amorphous SiO2 with 4.1 OH per nm², band of the O-H stretch of OH bonded to Si (2 modes per cell) at the reacting site after the step O-H* + O-HfBr3* → (O)2HfBr2* + HBr (earlier: HfBr4 binds at O-H and loses Br as HBr), 1.5 nm² cell / r²SCAN+rVV10 (remark: one small patch, and a learned potential made the glass; the product may have lower forms) / average length of the stretching bonds: 0.961 Å / Cartesian harmonic force constant k coupling the two atoms along their bond: 50.3 eV/Å²